Computed values

interstitial H near the a-SiO2/a-InGaZnO4 interface (model 2), on the a-InGaZnO4 side, 5.0 Å from interface 1, bonds: 1 O at charge +1, 2 In at charge -1 by HISS (remark: one site in one model; one charge is only metastable; the glass itself may hold the carrier; the same calculation in HSE06 missed its lab check) → transition level above valence band of amorphous InGaZnO4 (+1/-1) 3.99 eV
V_O plus 2 N replacing 2 neighboring O, near the a-Al2O3/a-InGaZnO4 heterointerface, depth in a-Al2O3 = 1.2 Å, relative to interface 1 by r²SCAN (remark: one site in one model; a metastable level in HSE06; the glass itself may hold the carrier; the defect moves or rebonds away from this site; includes a wider rearrangement of the stack; an unsure charge correction; the same calculation in HSE06 missed its lab check) → transition level above valence band of amorphous InGaZnO4 (+3/+2) 0.83 eV